(101) surface of α-cristobalite SiO2 with 4.9 Q³ silanols/nm², band of the bend of OH bonded to Ru and Si (mixed with the bend of CH bonded to two C and Ru; one mode per cell) at the reacting site after the step Ru(chd)(CO)3 → Ru(chd)(CO)2* + CO (chd = 1,3-cyclohexadiene), 1.6 nm² cell / r²SCAN+rVV10 (remark: not checked against measurements; the product may have lower forms) / out-of-plane IR intensity per cell 48 km/mol